DFT results

Compound; Space group; Case; Functional; Substitution energy [eV]
TiNb₂Mo₅; #139; substitutional vanadium impurity at the titanium site, 1 of 4 replaced; SevenNet-l3i5 (machine-learned potential); 0.46